the transition state of the gas-phase protolysis Ga(C2H5)I2 + HI → GaI3 + C2H6, singlet path | ωB97X-D3(BJ) | interatomic distance R(Ga-C) of the cleaving bond 2.07 Å | Mayer bond order of the breaking Ga–C bond 0.76 | interatomic distance R(H-I) of the cleaving bond 1.81 Å | Mayer bond order of the breaking H–I bond 0.59 | forming Ga–I bond length 2.77 Å | Mayer bond order between the bond-forming Ga and I atoms 0.49